{"formula": "gas-phase reaction SeHEt → Se + C2H6", "xc": "ωB97M-V//PBE0-D3(BJ)", "remark": "not checked against measurements", "reaction enthalpy change, ΔH_rxn (298 K) [kJ mol⁻¹]": 147.2, "ΔrG (298 K, 1 bar) [kJ mol⁻¹]": 117, "ΔrG (500 K, 1 bar) [kJ mol⁻¹]": 97, "ΔrG (700 K, 1 bar) [kJ mol⁻¹]": 78}
{"formula": "wurtzite AlN with As on 4.17% of the anion sites", "case": "stress-free, Al48N46As2 cell, single domain", "xc": "r2SCAN+rVV10", "remark": "not checked against measurements", "piezoelectric stress constant e33 [C m⁻²]": 1.42, "piezoelectric stress constant e31 [C m⁻²]": -0.51, "piezoelectric stress constant e15 [C m⁻²]": -0.29, "effective thin-film piezoelectric coefficient e31,f [C m⁻²]": -0.89}
{"formula": "a-In–Ga–Zn–O with cation ratio In:Ga:Zn = 2:1:1", "case": "O atom (bonded to 2 In and 1 Zn; 3.37 Å from the defect) at an O vacancy holding two H (charge +2; as one H on metal and a hydroxyl; the missing O was bonded to 4 In; nearest metals In at 2.0 Å, In at 2.3 Å, In at 2.4 Å, In at 2.7 Å and In at 3.6 Å)", "xc": "LAK on r2SCAN geometries", "remark": "such values missed their lab check; a learned potential made the glass; the sign means little, as η is near 1", "nuclear quadrupole coupling constant C_Q of ¹⁷O [MHz]": -3.36}
{"formula": "monoclinic zirconium(IV) oxide", "sg": "P2_1/c", "case": "H_i, charge +1, C1 symmetry, atom: the defect's H, with 1 O and 1 Zr as neighbours", "xc": "DFT (r2SCAN)", "angle at the hydrogen atom between its bonds to O and Zr [deg]": 68, "H...O separation to the closest acceptor toward which the O-H bond is directed [Å]": 1.95, "O···O distance to the nearest acceptor that the O–H bond points toward [Å]": 2.62, "O-H···O angle to the nearest acceptor that the O-H bond points toward [deg]": 124}
{"formula": "WOF4 + CH3OH → WO(CH3O)F3 + HF (gas-phase protonolysis)", "xc": "ωB97M-V//ωB97X-D3(BJ)", "Eckart tunneling coefficient of the highest-lying transition state at 100 °C": 1, "Eckart tunneling coefficient of the highest-lying transition state at 200 °C": 1, "Eckart tunneling coefficient of the highest-lying transition state at 300 °C": 1, "Eckart tunneling coefficient of the highest-lying transition state at 400 °C": 1}
{"formula": "amorphous oxide of In and Ga in the atomic ratio 1:5", "case": "Ga atom (bonded to 6 O; 3.63 Å from the defect) at an O vacancy (charge 0; the missing O was bonded to 1 In and 3 Ga; nearest metals Ga at 1.3 Å, In at 2.2 Å, Ga at 2.4 Å, Ga at 3.0 Å and In at 3.5 Å)", "xc": "DFT (r2SCAN)", "remark": "not checked against measurements; a learned potential made the glass; with the core hole its sign may differ", "initial-state ΔBE(Ga 1s) vs. the Ga mean in the defect-free film [eV]": -0.61, "initial-state chemical shift of the Ga 1s XPS binding energy from the same atom's defect-free value [eV]": -0.21}
{"formula": "porous OSG low-k dielectric (SiCOH) with Si:CH3 = 3:2 (represented by Si27C18O45H54)", "case": "reaction Si-O + H2O → Si-OH + H-O of one molecule with one Si-O bond, attack on the Si of an SiO4 unit at one 1.61 Å bond chosen for a low saddle point, leaving O shared by 2 Si with a bridging angle of 133°", "xc": "PBE0-D3(BJ) on r2SCAN+rVV10 geometries", "remark": "the same calculation in r2SCAN+rVV10 missed its lab check on reaction energies; the glass is a bond-switching model", "reaction energy relative to the gas-phase molecule and the pristine glass (negative = exothermic) [eV]": -0.16}
{"formula": "Al(CH3CH(CH2)CH3)2(CH2CHCH2) adsorbed on Al/Ir-terminated IrAl(110)", "xc": "rev-vdW-DF2", "remark": "a pose with a barely broken bond is lower; some starts fell apart, so it may be short-lived", "ΔZPVE on adsorption [eV]": -0.11, "q_ads (Bader) [e]": -0.12, "work function change upon adsorption at one adsorbate per 1.79 nm² [eV]": -0.57, "harmonic ν_max of the adsorbate [cm-1]": 3045}